Calculated properties

one-shot HSE06 on r²SCAN+rVV10 orbitals and geometries run on a free-standing (-111) film of 6 cation layers cut from monoclinic (P21/c) ZrO2, bare, doped with 2 Nd for Zr and 1 O vacancy per 44 Å² cell, dopants in the middle layers (remark: not checked against measurements) finished: ΔE_sol for host + hexagonal Nd₂O₃ → Nd-doped host + monoclinic ZrO₂ = 0.682 eV per Nd
LDA on r²SCAN+rVV10 geometries run on free-standing Hf₀.₅Zr₀.₅O₂ slab (parent phase: polar orthorhombic Pca21, orientation: (100), cation layers: 6), c as polar axis, alternating Hf and Zr planes, 1×2 cell, no passivation, 2 Nd for Hf with 1 O vacancy per cell of 51 Å², dopants in the top cation layer at the face lower in vacuum level before doping (remark: not checked against measurements; the doped film is only metastable) finished: ΔE_sol for host + hexagonal Nd₂O₃ → Nd-doped host + monoclinic HfO₂ = -0.308 eV per Nd, change in the vacuum-level step ΔE_vac due to doping (high-E_vac minus low-E_vac surface, labeled before doping) = 1.63 eV